Formula, Space group, Case, Theory, Length of the most stretched Sn–O bond at 38.5% shear strain [Å], Length of the most stretched Sn–O bond at 42% shear strain [Å], Length of the most stretched Sn–O bond at 43.8% shear strain [Å], Length of the most stretched Sn–O bond at 45.5% shear strain [Å], Length of the most stretched Sn–O bond at 47.2% shear strain [Å], Length of the most stretched Sn–O bond at 49% shear strain [Å]
tin dioxide (SnO2), P42/mnm, "rutile-type, (010)[001] shear, all other stress components relaxed", r²SCAN, 2.216, 2.246, 2.261, 2.282, 2.310, 2.356